Simulation summary

- hexagonal Al6FeSi2 in P-62m: MACE-MPA-0 (machine-learned potential) C44 37.22 GPa, VRH Poisson's ratio 0.365, polycrystalline longitudinal sound velocity 6.110 km/s, polycrystalline shear wave velocity 2.815 km/s, Θ_D (elastic) 382.5 K
- tetragonal Ni15CoFe4 in P4/mmm: EAM (force field) C44 117.7 GPa, VRH Poisson's ratio 0.308